{"formula": "Hf2Co2Au(100) surface", "sg": "P4/mbm", "case": "3.5 Å thick film", "xc": "PBEsol", "theoretical electronic band gap [eV]": 0.0}